Relaxed structures from a DFT study of interstitial Ag at the perfect screw dislocation in Ge (Fd-3m)

They can include metastable forms and reference structures, such as a clean host or a free molecule. Learned potentials proposed many of the starting structures, and made any amorphous part.

The defect in the dipole's cell (AgGe576, charge +1), relaxed in r2SCAN:
577
Lattice="21.2816 -19.7002 2.0054 20.7081 19.7002 -2.014 0 0 16.0607" pbc="T T T"
Ge 30.172 10.246 -1.012
Ge 27.838 9.472 -0.777
Ge 13.864 6.902 -0.656
Ge 13.871 9.36 -0.721
Ge 25.518 6.194 -0.574
Ge 16.186 10.207 -0.585
Ge 23.174 10.283 -0.578
Ge 25.488 13.59 -0.618
Ge 18.551 6.137 -0.491
Ge 20.865 6.98 -0.485
Ge 20.856 9.443 -0.531
Ge 16.186 12.67 -0.549
Ge 23.168 12.748 -0.523
Ge 18.501 13.509 -0.478
Ge 18.58 3.677 -0.339
Ge 18.478 15.969 -0.336
Ge 20.783 16.824 -0.319
Ge 20.725 19.281 -0.055
Ge 16.439 0.376 -0.025
Ge 23.248 0.435 -0.032
Ge 40.814 0.405 0.004
Ge 14.181 -0.475 0.053
Ge 5.842 0.475 0.084
Ge 25.752 -3.647 0.419
Ge 14.109 -2.94 0.38
Ge 5.715 2.925 0.376
Ge 36.054 3.618 0.391
Ge 33.731 2.755 0.502
Ge 28.069 -2.789 0.568
Ge 8.045 3.678 0.631
Ge 11.823 -6.298 0.747
Ge 11.831 -3.877 0.669
Ge 8.044 6.158 0.737
Ge 30.464 -6.957 0.889
Ag 30.443 -0.101 0.925
Ge 31.353 6.939 0.856
Ge 31.354 9.408 0.939
Ge 30.464 -9.426 0.963
Ge 10.36 9.425 1.017
Ge 9.469 -6.992 1.079
Ge 10.358 6.958 1.096
Ge 32.776 -6.145 1.239
Ge 29.035 3.71 1.232
Ge 29.019 6.167 1.166
Ge 12.697 10.197 1.239
Ge 26.675 10.29 1.272
Ge 26.673 12.759 1.338
Ge 32.76 -3.656 1.356
Ge 7.066 -2.774 1.434
Ge 12.747 2.8 1.407
Ge 15.048 6.103 1.397
Ge 24.355 7.006 1.447
Ge 17.361 9.401 1.437
Ge 24.349 9.469 1.412
Ge 15.013 13.486 1.447
Ge 22.038 6.169 1.531
Ge 17.366 6.94 1.489
Ge 19.677 10.241 1.476
Ge 19.67 12.702 1.522
Ge 21.982 13.546 1.507
Ge 4.752 -3.64 1.556
Ge 35.104 -2.936 1.595
Ge 26.715 2.905 1.57
Ge 15.066 3.641 1.553
Ge 10.751 -0.568 1.679
Ge 19.757 2.858 1.704
Ge 22.065 3.706 1.677
Ge 21.954 16.005 1.657
Ge 34.975 -0.49 1.898
Ge 17.521 -0.456 2.049
Ge 24.429 -0.391 2.001
Ge 2.296 0.443 1.984
Ge 12.965 0.371 1.968
Ge 19.817 0.401 2.004
Ge 37.297 0.372 1.994
Ge 26.71 0.455 1.956
Ge 6.978 -0.338 2.113
Ge 20.043 -16.837 2.277
Ge 22.347 -15.981 2.297
Ge 22.241 -3.691 2.316
Ge 17.588 -2.915 2.289
Ge 37.249 2.824 2.349
Ge 22.324 -13.52 2.439
Ge 19.957 -6.997 2.449
Ge 15.28 -3.758 2.39
Ge 24.55 -2.841 2.367
Ge 4.544 3.746 2.389
Ge 17.651 -12.768 2.477
Ge 24.637 -12.678 2.516
Ge 17.646 -10.303 2.533
Ge 19.965 -9.46 2.492
Ge 15.295 -6.218 2.53
Ge 22.272 -6.153 2.462
Ge 15.329 -13.611 2.563
Ge 24.638 -10.215 2.554
Ge 26.962 -6.904 2.632
Ge 10.622 -2.895 2.616
Ge 12.98 -9.51 2.732
Ge 26.954 -9.366 2.695
Ge 12.982 -7.056 2.741
Ge 29.313 -3.616 2.713
Ge 32.529 3.607 2.655
Ge 29.298 -6.097 2.833
Ge 9.198 3.012 2.764
Ge 32.535 6.083 2.793
Ge 9.103 0.602 3.049
Ge 30.175 10.25 3.003
Ge 33.981 -7.049 3.237
Ge 8.298 -6.133 3.156
Ge 30.19 2.919 3.225
Ge 11.546 6.118 3.173
Ge 27.86 6.975 3.236
Ge 27.849 9.448 3.24
Ge 8.313 -3.658 3.28
Ge 30.087 0.499 3.274
Ge 11.548 3.646 3.318
Ge 13.866 9.392 3.294
Ge 31.622 -2.841 3.406
Ge 25.528 6.189 3.446
Ge 13.87 6.928 3.362
Ge 16.189 10.212 3.429
Ge 23.169 10.276 3.433
Ge 25.482 13.578 3.383
Ge 18.541 6.131 3.521
Ge 20.857 6.974 3.527
Ge 20.852 9.436 3.481
Ge 16.184 12.672 3.463
Ge 23.164 12.739 3.487
Ge 18.498 13.515 3.537
Ge 36.281 -3.755 3.598
Ge 3.548 -2.835 3.622
Ge 16.257 2.815 3.619
Ge 25.554 3.729 3.584
Ge 38.589 -2.911 3.693
Ge 23.242 2.89 3.702
Ge 18.569 3.668 3.67
Ge 18.478 15.976 3.678
Ge 20.782 16.828 3.698
Ge 38.544 -0.451 3.937
Ge 3.386 -0.39 3.979
Ge 21.011 -0.42 4.025
Ge 27.932 -0.351 4.008
Ge 16.294 0.368 4
Ge 23.302 0.433 3.992
Ge 33.951 0.362 4.045
Ge 40.843 0.404 3.987
Ge 20.713 19.284 3.98
Ge 13.976 -0.491 4.104
Ge 5.64 0.463 4.06
Ge 23.523 -16.803 4.279
Ge 18.856 -16.029 4.315
Ge 18.762 -3.731 4.312
Ge 21.069 -2.878 4.292
Ge 18.787 -6.192 4.45
Ge 25.744 -3.645 4.445
Ge 14.106 -2.941 4.394
Ge 5.713 2.927 4.392
Ge 36.069 3.64 4.425
Ge 18.832 -13.567 4.464
Ge 25.809 -13.496 4.527
Ge 21.148 -12.72 4.456
Ge 21.141 -10.258 4.502
Ge 23.459 -9.416 4.546
Ge 16.472 -7.032 4.524
Ge 23.452 -6.952 4.496
Ge 31.773 -0.582 4.548
Ge 14.156 -12.803 4.623
Ge 16.474 -9.496 4.557
Ge 25.77 -6.11 4.598
Ge 11.773 -3.693 4.646
Ge 28.057 -2.791 4.586
Ge 33.752 2.794 4.567
Ge 28.129 -12.678 4.701
Ge 14.158 -10.343 4.691
Ge 28.13 -10.22 4.718
Ge 11.778 -6.175 4.748
Ge 7.99 3.865 4.686
Ge 8.001 6.285 4.768
Ge 30.471 -6.978 4.904
Ge 31.352 6.938 4.871
Ge 30.459 -9.44 4.974
Ge 10.365 9.432 5.033
Ge 31.354 9.407 4.951
Ge 9.463 -6.98 5.102
Ge 10.354 6.971 5.105
Ge 32.83 -6.304 5.24
Ge 29.028 6.154 5.228
Ge 32.838 -3.886 5.321
Ge 29.041 3.683 5.323
Ge 12.701 10.194 5.282
Ge 26.663 10.296 5.272
Ge 26.658 12.759 5.348
Ge 7.073 -2.815 5.414
Ge 15.045 6.088 5.408
Ge 24.343 9.468 5.423
Ge 12.755 2.76 5.452
Ge 22.032 6.17 5.541
Ge 17.363 6.935 5.505
Ge 24.348 7.007 5.457
Ge 17.36 9.399 5.451
Ge 19.678 10.242 5.488
Ge 19.674 12.704 5.532
Ge 15.022 13.479 5.469
Ge 21.989 13.551 5.518
Ge 4.756 -3.66 5.556
Ge 35.114 -2.938 5.612
Ge 26.713 2.912 5.61
Ge 15.071 3.62 5.57
Ge 9.066 0.554 5.69
Ge 19.75 2.859 5.711
Ge 22.059 3.708 5.684
Ge 21.965 16.013 5.668
Ge 35.203 -0.472 5.941
Ge 17.534 -0.457 6.004
Ge 6.854 -0.386 5.976
Ge 24.473 -0.385 6.043
Ge 2.299 0.442 6.048
Ge 19.82 0.401 5.976
Ge 37.459 0.374 6.011
Ge 26.775 0.462 5.984
Ge 12.837 0.324 6.13
Ge 20.046 -16.841 6.284
Ge 22.351 -15.99 6.307
Ge 22.245 -3.686 6.338
Ge 17.583 -2.913 6.293
Ge 15.277 -3.761 6.407
Ge 24.555 -2.836 6.395
Ge 37.282 2.819 6.361
Ge 4.543 3.746 6.401
Ge 22.328 -13.529 6.451
Ge 17.657 -12.758 6.497
Ge 24.642 -12.687 6.531
Ge 19.968 -9.454 6.51
Ge 19.959 -6.992 6.469
Ge 15.297 -6.221 6.535
Ge 22.274 -6.148 6.481
Ge 15.34 -13.6 6.595
Ge 17.65 -10.296 6.551
Ge 24.634 -10.227 6.568
Ge 26.953 -6.947 6.643
Ge 9.197 2.878 6.633
Ge 12.976 -9.503 6.717
Ge 26.959 -9.413 6.705
Ge 12.975 -7.041 6.705
Ge 29.279 -3.67 6.713
Ge 32.51 3.623 6.696
Ge 29.28 -6.138 6.843
Ge 10.621 -3.023 6.776
Ge 32.524 6.101 6.819
Ge 30.17 10.249 7.015
Ge 31.791 -0.665 7.091
Ge 10.713 -0.613 7.063
Ge 8.276 -6.132 7.178
Ge 11.526 6.109 7.181
Ge 27.828 7.035 7.233
Ge 27.833 9.485 7.243
Ge 33.99 -7.055 7.3
Ge 8.271 -3.661 7.326
Ge 31.643 -3.074 7.275
Ge 30.198 2.852 7.339
Ge 11.507 3.636 7.301
Ge 13.875 9.351 7.308
Ge 13.866 6.895 7.373
Ge 16.189 10.202 7.445
Ge 23.172 10.286 7.446
Ge 25.485 13.595 7.401
Ge 18.547 6.14 7.535
Ge 25.516 6.198 7.457
Ge 20.861 6.983 7.54
Ge 20.854 9.445 7.496
Ge 16.192 12.664 7.481
Ge 23.167 12.75 7.503
Ge 36.295 -3.763 7.605
Ge 3.567 -2.834 7.625
Ge 16.272 2.826 7.642
Ge 25.533 3.739 7.606
Ge 18.505 13.506 7.552
Ge 38.597 -2.913 7.715
Ge 23.224 2.895 7.715
Ge 18.577 3.68 7.685
Ge 18.486 15.965 7.694
Ge 20.789 16.823 7.711
Ge 33.905 0.313 7.927
Ge 38.572 -0.458 7.994
Ge 3.526 -0.386 8.002
Ge 20.961 -0.417 8.03
Ge 16.432 0.378 7.995
Ge 23.257 0.437 7.991
Ge 40.842 0.407 8.023
Ge 20.735 19.281 7.973
Ge 14.177 -0.474 8.076
Ge 27.866 -0.375 8.083
Ge 5.842 0.475 8.112
Ge 23.519 -16.8 8.301
Ge 18.875 -16.021 8.328
Ge 18.752 -3.724 8.325
Ge 21.058 -2.874 8.305
Ge 14.108 -2.939 8.408
Ge 30.1 0.547 8.351
Ge 5.715 2.925 8.405
Ge 36.076 3.622 8.427
Ge 18.843 -13.561 8.477
Ge 21.156 -12.717 8.467
Ge 21.146 -10.257 8.516
Ge 16.463 -7.03 8.541
Ge 23.456 -6.953 8.512
Ge 18.778 -6.187 8.465
Ge 25.755 -3.653 8.46
Ge 25.811 -13.496 8.551
Ge 14.148 -12.781 8.641
Ge 16.471 -9.492 8.573
Ge 23.462 -9.415 8.56
Ge 25.775 -6.118 8.608
Ge 28.075 -2.809 8.615
Ge 33.763 2.755 8.55
Ge 14.144 -10.311 8.705
Ge 11.829 -3.876 8.698
Ge 8.045 3.675 8.662
Ge 28.123 -12.66 8.768
Ge 28.128 -10.207 8.765
Ge 11.823 -6.297 8.776
Ge 8.044 6.154 8.768
Ge 30.47 -6.973 8.92
Ge 31.349 6.968 8.892
Ge 30.465 -9.439 8.994
Ge 10.361 9.417 9.05
Ge 31.355 9.43 8.97
Ge 9.468 -6.989 9.106
Ge 10.359 6.951 9.128
Ge 28.994 6.268 9.216
Ge 32.804 -6.22 9.268
Ge 28.996 3.841 9.29
Ge 12.704 10.171 9.275
Ge 26.663 10.317 9.287
Ge 32.814 -3.761 9.365
Ge 12.747 2.8 9.437
Ge 15.048 6.104 9.43
Ge 24.344 9.479 9.438
Ge 26.667 12.777 9.359
Ge 7.064 -2.773 9.463
Ge 17.367 6.94 9.52
Ge 24.344 7.017 9.471
Ge 17.361 9.401 9.47
Ge 19.678 10.241 9.507
Ge 15.021 13.476 9.48
Ge 21.983 13.546 9.538
Ge 4.749 -3.636 9.58
Ge 35.13 -2.949 9.62
Ge 26.71 2.917 9.611
Ge 15.066 3.642 9.583
Ge 22.029 6.175 9.556
Ge 19.67 12.702 9.555
Ge 10.75 -0.567 9.707
Ge 19.746 2.861 9.729
Ge 22.051 3.713 9.702
Ge 21.954 16.005 9.69
Ge 35.086 -0.493 9.905
Ge 24.392 -0.383 10.044
Ge 2.303 0.442 10.014
Ge 12.965 0.371 9.996
Ge 19.798 0.404 10.015
Ge 37.376 0.373 10.009
Ge 26.665 0.459 10.015
Ge 17.508 -0.454 10.067
Ge 6.975 -0.337 10.143
Ge 20.052 -16.836 10.303
Ge 22.353 -15.979 10.326
Ge 22.239 -3.689 10.347
Ge 17.585 -2.912 10.317
Ge 15.279 -3.755 10.418
Ge 24.545 -2.832 10.399
Ge 37.278 2.824 10.377
Ge 4.546 3.745 10.419
Ge 22.327 -13.519 10.469
Ge 17.658 -12.764 10.509
Ge 24.639 -12.678 10.546
Ge 19.967 -9.458 10.523
Ge 19.957 -6.995 10.479
Ge 22.272 -6.15 10.493
Ge 15.339 -13.608 10.598
Ge 17.65 -10.301 10.564
Ge 24.638 -10.215 10.584
Ge 15.296 -6.214 10.559
Ge 10.622 -2.892 10.645
Ge 26.954 -9.371 10.726
Ge 26.961 -6.91 10.665
Ge 29.316 -3.637 10.747
Ge 32.546 3.648 10.671
Ge 12.983 -9.5 10.763
Ge 12.983 -7.048 10.771
Ge 9.199 3.011 10.796
Ge 32.544 6.117 10.822
Ge 29.299 -6.115 10.861
Ge 30.121 0.589 10.982
Ge 30.173 10.268 11.035
Ge 9.102 0.601 11.08
Ge 8.297 -6.128 11.185
Ge 30.193 3.016 11.228
Ge 11.547 6.116 11.207
Ge 33.998 -7.083 11.275
Ge 8.312 -3.653 11.309
Ge 27.816 7.07 11.252
Ge 13.866 9.391 11.338
Ge 27.829 9.515 11.265
Ge 31.66 -2.947 11.36
Ge 11.549 3.644 11.35
Ge 13.872 6.926 11.4
Ge 25.483 13.579 11.417
Ge 25.512 6.209 11.47
Ge 20.851 9.437 11.513
Ge 16.19 10.21 11.464
Ge 23.168 10.278 11.465
Ge 16.184 12.671 11.501
Ge 23.164 12.741 11.519
Ge 36.292 -3.764 11.629
Ge 25.529 3.747 11.607
Ge 18.54 6.132 11.553
Ge 20.856 6.975 11.558
Ge 18.498 13.514 11.572
Ge 38.598 -2.916 11.724
Ge 3.548 -2.837 11.653
Ge 16.256 2.817 11.651
Ge 23.221 2.901 11.727
Ge 18.567 3.669 11.702
Ge 18.475 15.976 11.717
Ge 20.779 16.826 11.733
Ge 38.574 -0.456 11.972
Ge 3.385 -0.391 12.015
Ge 20.962 -0.42 12.041
Ge 27.997 -0.302 12.025
Ge 16.294 0.37 12.03
Ge 23.229 0.443 12.002
Ge 34.066 0.393 11.996
Ge 40.863 0.404 12.021
Ge 20.706 19.282 12.025
Ge 13.977 -0.488 12.134
Ge 5.639 0.462 12.094
Ge 31.892 -0.62 12.194
Ge 23.526 -16.803 12.309
Ge 18.876 -16.024 12.344
Ge 18.757 -3.73 12.34
Ge 21.061 -2.876 12.32
Ge 14.107 -2.937 12.424
Ge 5.713 2.927 12.424
Ge 36.092 3.65 12.445
Ge 18.842 -13.562 12.494
Ge 21.156 -12.715 12.486
Ge 21.147 -10.251 12.532
Ge 23.46 -6.942 12.526
Ge 18.787 -6.19 12.48
Ge 25.758 -3.616 12.469
Ge 25.81 -13.496 12.557
Ge 16.479 -9.488 12.586
Ge 23.465 -9.407 12.576
Ge 16.473 -7.027 12.554
Ge 25.779 -6.09 12.626
Ge 28.081 -2.76 12.613
Ge 33.781 2.81 12.563
Ge 14.167 -12.786 12.651
Ge 28.129 -12.68 12.732
Ge 14.165 -10.33 12.721
Ge 28.13 -10.223 12.749
Ge 11.774 -3.687 12.676
Ge 7.99 3.865 12.718
Ge 11.779 -6.166 12.778
Ge 8.001 6.285 12.799
Ge 30.469 -6.983 12.935
Ge 31.354 6.963 12.896
Ge 30.459 -9.444 13.004
Ge 31.358 9.425 12.979
Ge 9.464 -6.966 13.132
Ge 10.355 6.974 13.137
Ge 10.364 9.436 13.067
Ge 29.001 6.252 13.202
Ge 32.831 -6.32 13.259
Ge 32.839 -3.905 13.341
Ge 29.008 3.82 13.29
Ge 12.694 10.213 13.32
Ge 26.66 10.307 13.319
Ge 7.074 -2.815 13.446
Ge 15.046 6.087 13.444
Ge 26.657 12.766 13.389
Ge 12.758 2.76 13.485
Ge 17.365 6.934 13.539
Ge 24.345 7.011 13.491
Ge 17.361 9.398 13.485
Ge 24.341 9.473 13.457
Ge 19.679 10.24 13.522
Ge 15.014 13.487 13.502
Ge 4.757 -3.659 13.59
Ge 35.11 -2.938 13.63
Ge 26.709 2.923 13.609
Ge 15.074 3.619 13.605
Ge 22.031 6.172 13.574
Ge 19.674 12.704 13.567
Ge 21.99 13.549 13.552
Ge 9.069 0.554 13.722
Ge 19.747 2.86 13.744
Ge 22.052 3.71 13.719
Ge 21.964 16.012 13.702
Ge 17.529 -0.455 14.039
Ge 35.212 -0.468 13.954
Ge 6.856 -0.386 14.008
Ge 24.381 -0.382 14.034
Ge 19.811 0.402 14.013
Ge 37.468 0.377 14.032
Ge 26.669 0.456 13.967
Ge 2.295 0.439 14.086
Ge 12.842 0.324 14.165
Ge 20.054 -16.841 14.317
Ge 22.356 -15.989 14.339
Ge 17.583 -2.911 14.325
Ge 15.278 -3.757 14.438
Ge 22.24 -3.688 14.363
Ge 24.543 -2.827 14.414
Ge 37.281 2.821 14.391
Ge 4.542 3.746 14.433
Ge 22.331 -13.527 14.483
Ge 17.664 -12.752 14.525
Ge 19.97 -9.452 14.54
Ge 19.958 -6.992 14.498
Ge 22.273 -6.149 14.51
Ge 29.716 0.563 14.523
Ge 15.348 -13.59 14.62
Ge 24.644 -12.685 14.562
Ge 17.653 -10.291 14.58
Ge 24.637 -10.223 14.598
Ge 15.299 -6.216 14.566
Ge 12.98 -9.491 14.746
Ge 26.961 -9.407 14.733
Ge 12.977 -7.032 14.735
Ge 26.956 -6.939 14.67
Ge 29.27 -3.658 14.728
Ge 9.198 2.879 14.664
Ge 32.525 3.632 14.677
Ge 10.623 -3.021 14.809
Ge 31.849 -0.65 14.785
Ge 32.53 6.104 14.834
Ge 29.281 -6.126 14.869
Ge 10.716 -0.612 15.098
Ge 8.277 -6.129 15.212
Ge 31.626 -3.026 15.248
Ge 30.187 2.897 15.189
Ge 11.525 6.111 15.212
Ge 33.974 -7.029 15.344
Ge 11.508 3.637 15.332
Ge 27.836 7.017 15.272
Ge 8.273 -3.659 15.359
Ge 36.275 -3.753 15.64
Ge 25.539 3.732 15.623
Ge 38.581 -2.908 15.75
Ge 3.568 -2.837 15.66
Ge 16.276 2.823 15.677
Ge 23.228 2.893 15.743
Ge 33.862 0.32 15.915
Ge 38.532 -0.454 16.043
Ge 3.526 -0.388 16.037
Ge 27.895 -0.355 16.047
Ge 20.955 -0.418 16.069
Ge 23.519 -16.801 16.336
Ge 21.059 -2.875 16.335
Ge 18.875 -16.02 16.359
Ge 18.754 -3.724 16.355
Ge 18.843 -13.56 16.508
Ge 21.156 -12.717 16.498
Ge 21.146 -10.256 16.546
Ge 23.456 -6.952 16.54
Ge 18.779 -6.187 16.495
Ge 25.812 -13.494 16.582
Ge 16.473 -9.489 16.603
Ge 23.463 -9.414 16.59
Ge 16.464 -7.028 16.571
Ge 25.775 -6.112 16.634
Ge 14.149 -12.774 16.663
Ge 14.147 -10.306 16.732
Ge 28.123 -12.656 16.798
Ge 28.128 -10.201 16.794
